Simulation summary

[HSE12s] Sr2ZnO3 (space group C2/c), (001) surface, 5.9 Å film: electron affinity = 2.06 eV
[BEEF-vdW] PtAu4 (space group I4/m) (remark: doubtful: it includes the strain energy of another functional's geometry): formation energy = 0.05 eV/atom
[r2SCAN] TiIrAl5 (space group P4/mmm), Ru on the Ir site, 1 out of 4: lattice constant a = 4.134 Å, lattice constant c = 6.600 Å, mean distance from the doped site to its 8 nearest neighbours = 2.468 Å, change in volume per atom = -0.171 %
[HSE06] MgLa2O4 (space group Cmce): computed widest gap near the Fermi level = 4.854 eV, computed gap between filled and empty levels = 4.854 eV
[r2SCAN] V16AlIn (space group C2/m): density of states within about 0.4 eV of the Fermi level = 1.210 states/eV per atom, energy of mixing from V8Al and V8In in the I4/mmm structure = 3.106 meV/atom
[PBEsol0] Zr3S4Se2 (space group P-3m1): computed widest gap near the Fermi level = 1.879 eV, computed gap between filled and empty levels = 1.879 eV
[HSEsol] MgRuAs (space group P4/nmm): density of states within about 0.4 eV of the Fermi level = 0.380 states/eV per atom
[r2SCAN] In2BiTe (space group Cmcm): lattice constant a = 4.674 Å, lattice constant b = 18.29 Å, lattice constant c = 6.221 Å, density = 7.071 g/cm³, mean distance to the nearest neighbour = 2.976 Å, shortest distance between two atoms = 2.913 Å
[r2SCAN+rVV10] W8Cr (space group I4/mmm), neutral Cr on the W site (14-fold site), 27-atom supercell, W-rich conditions: formation energy = 0.06 eV
[PBEsol] Mg4In3 (space group P6_3/m): formation energy = -0.08 eV/atom
[WC] Rh2NiIn3 (space group P-3m1), (10-10)-oriented surface, d_slab = 11.6 Å (remark: doubtful: it includes the strain energy of another functional's geometry): surface energy = 1.45 J/m2
[r2SCAN] V3C2 (space group Cmcm), (010)-oriented surface, d_slab = 9.3 Å: mean distance to the nearest neighbour = 1.973 Å, distance between the film's outermost nuclei = 8.335 Å, shortest distance between two atoms = 1.917 Å